Computed values

r2SCAN run on OsInGa2 (P42nm) finished: density = 9.40 g/cm³, energy above competing phases = 53 meV/atom, cohesive energy = 4.22 eV/atom
r2SCAN run on Al₂LuO₆Y (Pmn2₁, No. 31) finished: density = 6.84 g/cm³, energy above competing phases = 9 meV/atom, cohesive energy = 6.89 eV/atom
r2SCAN run on Ba₃Br₈Pb (I4/mmm, No. 139) finished: density = 4.70 g/cm³, energy above competing phases = 16 meV/atom, cohesive energy = 3.79 eV/atom
r2SCAN+rVV10 run on F₃OTa (I4/m, No. 87) finished: density = 6.34 g/cm³, energy above competing phases = 44 meV/atom, cohesive energy = 6.17 eV/atom
r2SCAN+U run on CaCo₄O₅ (I4̄, No. 82) finished: density = 4.62 g/cm³, energy above competing phases = 61 meV/atom
r2SCAN+rVV10 run on Cl₂InTl (P1̄, No. 2) finished: density = 5.71 g/cm³, energy above competing phases = 19 meV/atom, cohesive energy = 3.02 eV/atom
r2SCAN run on La2CoMnO6 (P21/m) finished: density = 7.00 g/cm³, energy above competing phases = 23 meV/atom, cohesive energy = 6.09 eV/atom, states at Fermi level = 0.07 per eV per atom
r2SCAN+U run on BiCoF₆ (P2/c, No. 13) finished: density = 6.19 g/cm³, energy above competing phases = 51 meV/atom
PBE run on As₂CrMn (Pmn2₁, No. 31) finished: density = 7.18 g/cm³, energy above competing phases = 15 meV/atom, cohesive energy = 3.70 eV/atom, states at Fermi level = 0.66 per eV per atom
r2SCAN run on Si7O2N7H3 (P1) finished: density = 2.25 g/cm³, energy above competing phases = 21 meV/atom, cohesive energy = 5.45 eV/atom
PBE run on Rh₅Ru₃ (Cmmm, No. 65) finished: density = 12.18 g/cm³, cohesive energy = 6.08 eV/atom, states at Fermi level = 1.23 per eV per atom
PBEsol run on AlNaNi₂O₆ (C2/m, No. 12) finished: density = 3.83 g/cm³